orthorhombic ZnPdYLa [#38]
functional: r2SCAN
energy of formation: -0.58 eV/atom

monoclinic PbInI₂Br [#8]
functional: r2SCAN
energy of formation: -0.87 eV/atom

HfTiPd2Cu2Al2 [P-4m2]
functional: MS-PBEl
energy of formation: -0.64 eV/atom

trigonal Ag₂LaSrAs₂ [#164]
functional: SCAN
remark: doubtful: it includes the strain energy of another functional's geometry
energy of formation: -0.91 eV/atom

tetragonal AuTiZr₂ [#123]
functional: MS1
energy of formation: -0.36 eV/atom

monoclinic ZrCaGe₂O₇ [#5]
functional: LDA
remark: doubtful: it includes the strain energy of another functional's geometry
energy of formation: -2.77 eV/atom

monoclinic La₂Gd₂ON₃ [#6]
functional: HSE06
energy of formation: -1.88 eV/atom

tetragonal Cu₂AgAsTe₄ [#121]
functional: PBEsol
energy of formation: 0.02 eV/atom

orthorhombic InH₃ [#71]
functional: optB88-vdW
energy of formation: 0.36 eV/atom

trigonal In₃P₂As [#164]
functional: PET-MAD-S 1.6 (machine-learned potential)
energy of formation: -0.11 eV/atom

ZrTi3B4 [Pmm2]
functional: PET-OMat-S (machine-learned potential)
energy of formation: -0.77 eV/atom

Ca8N4Se [F-43m]
functional: r2SCAN
energy of formation: -1.07 eV/atom